Simulation summary

Formula & Case & Method & Remark & C-H bond length in the transition state (breaking bond) [Å] & Modulus of the imaginary harmonic frequency of the transition structure on a rigid slab [cm-1] & net Bader charge of the adsorbate at the transition state [e] & ZPVE correction to the forward barrier height [eV] \\
\hline
the reaction Ir(acac)3* → Ir(CH3C(O)CC(CH3)O)(acac)2* + H* on Ir(211) precovered with 5.5 NH per nm² & 1.82 nm² cell, acac: acetylacetonate & rev-vdW-DF2 & the layer rearranges into a higher form than its reference, and a lower one may exist; the search may have missed a lower arrangement of the layer & 1.63 & 769 & -0.40 & -0.20 \\